Simulation summary

1. gaseous Ni(O2CH)2, name: bis(formato)nickel: G0W0@ωB97X-D3(BJ)//ωB97X-D3(BJ) (remark: not checked against measurements; a ground state's spin is unsure) binding energy of occupied level 13 counted down from the HOMO, degenerate levels counted once 13.9 eV, binding energy of occupied level 14 counted down from the HOMO, degenerate levels counted once 14.1 eV, binding energy of occupied level 15 counted down from the HOMO, degenerate levels counted once 14.7 eV, binding energy of occupied level 16 counted down from the HOMO, degenerate levels counted once 15.8 eV, binding energy of occupied level 17 counted down from the HOMO, degenerate levels counted once 16.0 eV, binding energy of occupied level 18 counted down from the HOMO, degenerate levels counted once 16.6 eV
2. gaseous In(CF3)2, name: bis(trifluoromethyl)indium: G0W0@ωB97X-D3(BJ)//ωB97X-D3(BJ) (remark: not checked against measurements) binding energy of occupied level 13 counted down from the HOMO, degenerate levels counted once 25.9 eV, binding energy of occupied level 14 counted down from the HOMO, degenerate levels counted once 37.7 eV, binding energy of occupied level 15 counted down from the HOMO, degenerate levels counted once 40.2 eV